Crystal  Symmetry  Case  Functional  Result
magnesium gallium selenide  #164  -  r²SCAN+rVV10  net magnetization 0.00 μB/atom
BaLaBiBeS5  P212121  (011) surface  r²SCAN+rVV10  surface energy γ 0.55 J/m2
Mn3Rh4PdAgIn3  P4/nmm  (001) surface  r2SCAN  surface energy γ 0.98 J/m2
TaGaSi  Fdd2  -  r2SCAN  K0 171 GPa
Ga2AlGe3As3O18  P321  -  r²SCAN+rVV10  density 6.15 g/cm³; signed distance to the hull of all other phases (positive above) 116 meV per atom; cohesive energy 4.83 eV atom⁻¹
witherite (barium carbonate)  #62  -  HSE06  computed energy band gap 6.27 eV
MgZn4O5  P42/m  -  r²SCAN+rVV10  density 4.96 g/cm³; signed distance to the hull of all other phases (positive above) 62 meV per atom; cohesive energy 4.14 eV atom⁻¹
RbHTe2O6F2  #1  -  r²SCAN+rVV10  density 4.20 g/cm³; signed distance to the hull of all other phases (positive above) 33 meV per atom; cohesive energy 3.73 eV atom⁻¹